Computed values

| formula | case | method | remark | result |
|---|---|---|---|---|
| layered hexagonal Al0.67Sc0.33N alloyed with Ga (50% of the cation sublattice), flat layers imposed | relaxed lattice parameters and positions (zero stress), one Ga24Sc16Al8N48 SQS, no configurational averaging | r²SCAN+rVV10 | - | lattice constant a 3.445 Å; lattice constant c 4.478 Å |
| rutile TiO2 | (001) film strained 50% of the way to the lattice of WO2, space group I-4, the ideal rutile cell's axes a ≤ b | GGA-PBEsol | not checked against measurements | lattice constant a 4.742 Å; lattice constant b 4.742 Å; lattice constant c 2.897 Å; volume per formula unit 32.56 Å³ |